DFT results

Calculations on C8H6Se2 (space group P2_1/c) (at 3 GPa) with HSE06+D3(BJ) yield a minimum optical phonon frequency ω_min at the Γ point (imaginary modes negative) of 47.95 1/cm.